Crystal & Space group & Functional & Result \\
\hline
ZnHg$_3$Se$_4$ & I-42m, tetragonal & r2SCAN+rVV10 & 5d orbital population per Hg atom (occupied states) 10; occupied Hg 5d band center relative to the Fermi level -6.60 eV; 3d orbital population per Zn atom (occupied states) 10; occupied Zn 3d band center relative to the Fermi level -6.68 eV; 4p orbital population per Se atom (occupied states) 5.0; occupied Se 4p band center relative to the Fermi level -2.59 eV \\
Co$_{11}$TiZr & Imm2, orthorhombic & r2SCAN & average Zr Bader charge 1.66 e; average Ti Bader charge 1.35 e; average Co Bader charge -0.27 e \\